| Formula | Space group | Theory | ΔH_f [eV atom⁻¹] |
|---|---|---|---|
| AgCuZn2Au2Si2Te8 | P1 | r²SCAN | -0.19 |